Simulation summary

r2SCAN meta-GGA gives Na2GaAlO4 [#82] (remark: doubtful) a directionally averaged hole effective mass (harmonic mean) of 2.928 m₀. r2SCAN meta-GGA predicts that K2CdBr2Cl2 [#12] (remark: doubtful) has a directionally averaged hole effective mass (harmonic mean) of 1.413 m₀.